DFT results

Q: What does LAK give for W3MoC4 (Amm2) (+1.5% uniaxial strain along [100])?
A: The density of states within about 0.2 eV of the Fermi level is 0.138 states/eV per atom.

Q: What does r2SCAN meta-GGA give for Pb₂GeSn (P3m1, trigonal) (1 GPa)?
A: The density of states within about 0.2 eV of the Fermi level is 0.323 states/eV per atom.

Q: What does DFT (PBE) give for NiZnGa₄ (C2/m, monoclinic)?
A: The density of states within about 0.2 eV of the Fermi level is 0.318 states/eV per atom.

Task: estimate the DFT (PBE) result for GeVCSn (P3m1, trigonal).
Answer: density of states within about 0.2 eV of the Fermi level 0.605 states/eV per atom, mean Fermi velocity 3.036 10⁵ m/s, spin polarisation near the Fermi level -1.15 % and largest spin moment on one atom 1.310 μB

Q: What does rev-vdW-DF2 give for Hf₂MoRu₃Si₃ (Amm2, orthorhombic) (remark: doubtful: the average over energy may be far from the value at the Fermi level itself, and can even change the other way)?
A: The density of states within about 0.2 eV of the Fermi level is 0.593 states/eV per atom.

Q: What does DFT-LDA give for CoNiSi (F-43m, cubic)?
A: The density of states within about 0.2 eV of the Fermi level is 1.338 states/eV per atom, the mean Fermi velocity is 2.357 10⁵ m/s, the spin polarisation near the Fermi level is -39.99 % and the largest spin moment on one atom is 0.499 μB.

Q: What does DFT (PBEsol) give for Pd₂GeSi₂ (I4/mmm, tetragonal) (cell parameters taken from Ni₂GeSi₂)?
A: The density of states within about 0.2 eV of the Fermi level is 0.242 states/eV per atom.

Task: estimate the r2SCAN meta-GGA result for NbCrMo (P3m1, trigonal) (cell parameters taken from NbWMo).
Answer: density of states within about 0.2 eV of the Fermi level 0.624 states/eV per atom and mean Fermi velocity 5.875 10⁵ m/s

Task: estimate the DFT (PBEsol) result for CsSbP₂ (Fd-3m, cubic).
Answer: density of states within about 0.2 eV of the Fermi level 0.858 states/eV per atom

Q: What does DFT (PBEsol) give for B2 LaMg (Pm-3m, cubic)?
A: The density of states within about 0.2 eV of the Fermi level is 0.995 states/eV per atom and the mean Fermi velocity is 3.657 10⁵ m/s.

Q: What does DFT (PBE) give for RuFe₂Pd (P4/mmm, tetragonal) (remark: not the ground state)?
A: The density of states within about 0.2 eV of the Fermi level is 1.528 states/eV per atom, the mean Fermi velocity is 2.008 10⁵ m/s, the spin polarisation near the Fermi level is -30.52 % and the largest spin moment on one atom is 2.992 μB.

Q: What does r2SCAN meta-GGA give for Pt (Fm-3m)?
A: The density of states within about 0.2 eV of the Fermi level is 1.753 states/eV per atom and the mean Fermi velocity is 4.271 10⁵ m/s.

Task: estimate the DFT (PBE) result for Au₂AgIn (Pmm2, orthorhombic) (+2.4% shear, axes [001] and [100]).
Answer: density of states within about 0.2 eV of the Fermi level 0.262 states/eV per atom and mean Fermi velocity 11.48 10⁵ m/s

Task: estimate the DFT (PBE) result for Au₃CuSn₄ (P2/m, monoclinic).
Answer: density of states within about 0.2 eV of the Fermi level 0.355 states/eV per atom

Q: What does DFT (PBE) give for LiWO3 (Pm-3m) (remark: doubtful)?
A: The density of states within about 0.2 eV of the Fermi level is 0.197 states/eV per atom.

In the lab, CoFe (Pm-3m) shows an ordered moment of 2.9 μB (for Fe, ordered alloy, neutron diffraction and magnetometer).
Task: estimate the PW91 result for CoFe (R-3m, rhombohedral).
Answer: density of states within about 0.2 eV of the Fermi level 1.434 states/eV per atom, mean Fermi velocity 2.687 10⁵ m/s, spin polarisation near the Fermi level -4.27 % and largest spin moment on one atom 2.146 μB

Q: What does DFT-LDA give for Ti₃O₄Te₂ (P-3m1, trigonal)?
A: The density of states within about 0.2 eV of the Fermi level is 0.547 states/eV per atom.

Task: estimate the optB88-vdW result for Ge3Sn (P21/m) (+1.6% biaxial strain in the (001) plane).
Answer: density of states within about 0.2 eV of the Fermi level 0.136 states/eV per atom

Q: What does DFT (PBE) give for chromium nitride (P-6m2, hexagonal) (-1.2% (11-20) biaxial strain)?
A: The density of states within about 0.2 eV of the Fermi level is 0.711 states/eV per atom, the mean Fermi velocity is 3.309 10⁵ m/s, the energy relative to the unstrained cell is 7.007 meV/atom and the mean in-plane stress, positive in tension is -10.97 GPa.

Task: estimate the DFT (PBE) result for Pt₃Au (Pm-3m, cubic).
Answer: density of states within about 0.2 eV of the Fermi level 1.096 states/eV per atom

Task: estimate the r2SCAN meta-GGA result for Sn₂Pb₃Si₃ (Cm, monoclinic).
Answer: density of states within about 0.2 eV of the Fermi level 0.214 states/eV per atom

Task: estimate the DFT (PBEsol) result for Co₃Pd₂Ge₂Si₃ (Cmmm, orthorhombic) (8 GPa).
Answer: density of states within about 0.2 eV of the Fermi level 0.656 states/eV per atom

Task: estimate the DFT (PBEsol) result for HfZrNbN₃ (Imm2, orthorhombic) (uniaxial [100] strain of +2%, laterally clamped).
Answer: density of states within about 0.2 eV of the Fermi level 0.314 states/eV per atom, energy relative to the unstrained cell 6.657 meV/atom and uniaxial stress, positive in tension 9.686 GPa

Task: estimate the DFT (PBEsol) result for Cr3Si-type triniobium aluminide (+0.5% (110) biaxial strain).
Answer: density of states within about 0.2 eV of the Fermi level 1.386 states/eV per atom and mean in-plane stress, positive in tension -0.144 GPa